Computed values

Calculations on a (001)-oriented surface of Zn (Fm3̄m, cubic) (5.8 Å film) with DFT-PBEsol (remark: doubtful: the k-mesh, or the interpolation on it, may be too coarse) yield an average DOS within approximately ±0.2 eV of the Fermi level of 0.389 states/eV per atom.